Calculated properties

trigonal Na$_{2}$AlSi$_{3}$ON$_{5}$ (P3$_{1}$) / hybrid DFT (HSE06) / wavenumber of the strongest Raman band above 50 cm⁻¹ at the HSE06 level 653 cm⁻¹ / dS/dΩ of the strongest Raman line with ω > 50 cm⁻¹ (HSE06) 3.1 10⁻⁹ per cm and steradian / total Raman dS/dΩ (HSE06, non-LO modes with ω > 50 cm⁻¹) 58.5 10⁻⁹ per cm and steradian / area of the most intense Raman band as a percentage of the total spectral area (HSE06) 5 % / HSE06 maximum zone-center phonon frequency without the non-analytical term correction 1049 cm⁻¹